Calculated properties

PdAg2Au (space group P4/mmm)
functional: r2SCAN
heat of formation: -0.12 eV per atom

antimony selenobromide (space group F-43m, #216)
functional: r²SCAN+rVV10
calculated electronic band gap: 1.46 eV
measured: SbSeBr (Pnma): band gap 1.92 eV (single crystal, photoconductivity spectrum)